{"formula": "tetraindium triselenide", "sg": "Pnnm, No. 58", "case": "(110) surface, d_slab = 9.3 Å", "xc": "TPSS", "remark": "doubtful: it includes the strain energy of another functional's geometry", "γ_surf [J/m^2]": 0.29}
{"formula": "indium aluminum gallium arsenide (InAlGaAs3)", "sg": "C2221, No. 20", "case": "(110) surface, d_slab = 11.0 Å", "xc": "r²SCAN", "remark": "doubtful: it includes the strain energy of another functional's geometry", "γ_surf [J/m^2]": 1.31}
{"formula": "rock-salt magnesium oxide", "case": "(001) surface, d_slab = 10.5 Å", "expt.": "surface energy = 1.2 J/m² (rock-salt, (001) face)", "xc": "GGA-PBE", "remark": "doubtful: it includes the strain energy of another functional's geometry", "γ_surf [J/m^2]": 0.84}
{"formula": "GaBP2", "sg": "P3m1, No. 156", "case": "(11-20) surface, d_slab = 7.0 Å", "xc": "optB88-vdW", "remark": "doubtful: it includes the strain energy of another functional's geometry", "γ_surf [J/m^2]": 0.68}
{"formula": "ordered Cd0.8Hg0.2S", "sg": "R3m, No. 160", "case": "(11-20) surface, d_slab = 4.2 Å", "xc": "PET-OMat-S+D3(BJ) (machine-learned potential)", "γ_surf [J/m^2]": 0.44}
{"formula": "ZrTiSi2", "sg": "Pmc21", "case": "(010) surface, 15.4 Å film", "xc": "LDA", "remark": "doubtful: it includes the strain energy of another functional's geometry", "γ_surf [J/m^2]": 2.65}
{"formula": "sodium cobalt oxide", "sg": "Pmmn, No. 59", "case": "(010) surface, d_slab = 6.5 Å", "xc": "PET-OMat-S (machine-learned potential)", "γ_surf [J/m^2]": 0.27}
{"formula": "lanthanum palladium antimonide (LaPd2Sb2)", "sg": "P4/nmm, No. 129", "case": "(100) surface, d_slab = 7.0 Å", "xc": "LDA", "remark": "doubtful: it includes the strain energy of another functional's geometry", "γ_surf [J/m^2]": 1.05}
{"formula": "CaZn2Si2", "sg": "Imm2", "case": "(100) surface, 6.1 Å film", "xc": "SevenNet-0 (machine-learned potential)", "γ_surf [J/m^2]": 0.56}
{"formula": "rock-salt scandium antimonide", "case": "(001) surface, d_slab = 11.5 Å", "xc": "PET-OMat-S (machine-learned potential)", "γ_surf [J/m^2]": 0.51}
{"formula": "In2PSb", "sg": "R-3m", "case": "(11-20) surface, 6.0 Å film", "xc": "SevenNet-l3i5 (machine-learned potential)", "γ_surf [J/m^2]": 0.36}
{"formula": "lead sulfide", "sg": "P63mc, No. 186", "case": "(11-20) surface, d_slab = 4.1 Å", "xc": "revPBE", "γ_surf [J/m^2]": 0.20}
{"formula": "AlIn2PAs2", "sg": "Imm2, No. 44", "case": "(010) surface, d_slab = 12.5 Å", "xc": "GGA-PBEsol", "γ_surf [J/m^2]": 0.57}
{"formula": "strontium lead hafnium oxide (SrPbHf2O6)", "sg": "I-42m, No. 121", "case": "(100) surface, d_slab = 8.6 Å", "xc": "WC", "remark": "doubtful: it includes the strain energy of another functional's geometry", "γ_surf [J/m^2]": 1.38}
{"formula": "tantalum digermanide", "sg": "P6222, No. 180", "case": "(0001) surface, d_slab = 13.6 Å", "xc": "GGA-PBE", "γ_surf [J/m^2]": 1.70}
{"formula": "RuCuAl4 intermetallic", "sg": "P4/mmm, No. 123", "case": "(101) surface, d_slab = 10.0 Å", "xc": "GGA-PBEsol", "γ_surf [J/m^2]": 1.34}
{"formula": "fluorite-type titanium hydride", "case": "(111) surface, d_slab = 15.3 Å", "xc": "GGA-PBE", "γ_surf [J/m^2]": 1.29}
{"formula": "MoTiGe2Si2", "sg": "C2, No. 5", "case": "(100) surface, d_slab = 8.4 Å", "xc": "r²SCAN", "remark": "doubtful: it includes the strain energy of another functional's geometry", "γ_surf [J/m^2]": 1.59}
{"formula": "IrPd intermetallic", "sg": "P4/mmm, No. 123", "case": "(110) surface, d_slab = 9.7 Å", "xc": "GGA-PBE", "γ_surf [J/m^2]": 2.12}
{"formula": "tungsten molybdenum silicide (W2MoSi6)", "sg": "C2/m, No. 12", "case": "(100) surface, d_slab = 3.9 Å", "xc": "r²SCAN+SOC", "remark": "doubtful: it includes the strain energy of another functional's geometry", "γ_surf [J/m^2]": 2.35}
{"formula": "Cd2SSe", "sg": "P4/nmm", "case": "(100) surface, 8.0 Å film", "xc": "r²SCAN", "γ_surf [J/m^2]": 0.38}
{"formula": "ordered Na0.5Li0.5S", "sg": "C2/m, No. 12", "case": "(010) surface, d_slab = 9.2 Å", "xc": "GGA-PBEsol", "γ_surf [J/m^2]": 0.44}
{"formula": "Sn2GeSeTe2", "sg": "P3m1", "case": "(11-20) surface, 4.3 Å film", "xc": "PET-OMAD-S (machine-learned potential)", "γ_surf [J/m^2]": 0.25}
{"formula": "ordered Mg0.5Zn0.5S0.75Se0.25", "sg": "P3m1, No. 156", "case": "(11-20) surface, d_slab = 9.9 Å", "xc": "LDA", "remark": "doubtful: it includes the strain energy of another functional's geometry", "γ_surf [J/m^2]": 0.59}